Compound; Symmetry; Case; Functional; Remark; Result
SnTe2; R-3m; -; vdW-DF-C09; doubtful: it relaxed to a cell whose proportions differ from the given one's by over 8%; cell volume per atom 31 A^3/atom
Ga2BiSbO8; Immm; on the lattice of In2BiSbO8; HSE; -; calculated Eg 0.4 eV
C10H4Cl4N2O2; C2/c; pressure: 4.5 GPa; r2SCAN+D3(BJ); -; "unit-cell parameter a 16.99 Å; b-axis lattice constant 3.756 Å; cell parameter along the c axis 16.84 Å; ρ_calc 2.232 g cm⁻³; mean NN distance 1.343 Å; distance from carbon to the closest atom in its first coordination shell 1.079 Å"
Gd6As2P3Te; C2/m; -; GGA-PBEsol; -; "density of states within about 0.4 eV of the Fermi energy 0.621 states/eV per atom; spin polarisation in the vicinity of the Fermi level -64.55 %; polycrystalline shear modulus in the Voigt-Reuss-Hill approximation 52.56 GPa; Hill-averaged Young's modulus 129.4 GPa; largest local spin magnetic moment μ_spin 6.965 μ_B; isotropic Poisson ratio (VRH) 0.231"
niobium molybdenum telluride Nb2MoTe6; C2/m; -; vdW-DF2; -; calculated Eg 0.0 eV
Mo2SSe3; P1; -; rev-vdW-DF2; -; cell volume per atom 21 A^3/atom
VPb; P213; -; HSE; -; calculated Eg 0.0 eV
SrCu3Ge4O12; Im-3; keeping the SrCu3Sn4O12 lattice; r²SCAN; doubtful: two programs disagree under PBEsol; bulk modulus K 84 GPa